Formula  Space group  Case  Functional  Remark  Elastic Debye temperature θ$_D$ [K]
BeGa$_2$SiN$_4$  #121  -  PBEsol  -  795.3
Sr2Cu2Cr2TeS5  Pm  -  r²SCAN  -  325.4
Pd$_2$AuSn  #123  -  HSE06  doubtful: it relaxed to a cell whose proportions differ from the given one's by over 8%  192.7
PtPdSi  #216  -  PET-OMAD-S (machine-learned potential)  -  250.1
NaLiV$_2$S$_4$  #164  lattice fixed to that of NaLiTa$_2$S$_4$  HSE06  -  480.2
InGa$_3$AsP$_3$  #38  -  PET-OMat-S (machine-learned potential)  -  343.2
Nb8Pd  Fmmm  -  PBEsol  -  329.7
NaRhS$_2$  #164  -  LDA  -  376.5